r2SCAN+rVV10 predicts that the reaction SnH4(g) → SnH3* + H* (dissociative adsorption) at two neighbouring rebonded atoms at a step's foot (bare Si and bare Si) on otherwise H-covered Si(001)-2×1 with rebonded SB steps (4.73 nm² cell) (remark: this method missed its lab check on barriers; no saddle was found) has an activation barrier from the start of the path of 0.00 eV.
RPBE//rev-vdW-DF2 gives the reaction Ta(NH)I* → Ta(NH)* + I* on N-terminated ε-TaN(10-11) (remark: this method puts whole depositions too far uphill) a reaction energy with each species adsorbed separately of 0.41 eV.
scalar-relativistic PBE0 gives the Se + Y system (two neutral atoms in free space) (head-on approach along the lowest potential curve found, at the stated c.m. energy) (remark: not checked against measurements) an apsis of the collision at 1000 eV of 0.621 angstrom and an apsis of the collision at 3000 eV of 0.4408 angstrom.
PBEsol predicts that wurtzite Al₀.₆₇Sc₀.₃₃N alloyed with Ca at 8.33% of the metal sites and O at 8.33% of the non-metal sites (fully relaxed, single Al₂₈Sc₁₆Ca₄N₄₄O₄ SQS) (remark: the same calculation in r2SCAN+rVV10 missed its lab check) has a thickness coupling coefficient kt² of 23.0 %.